Computed values

* Sr2SeS (space group P4/mmm): OFR2 energy of mixing from SrS and SrSe in the Fm-3m structure 13.66 meV/atom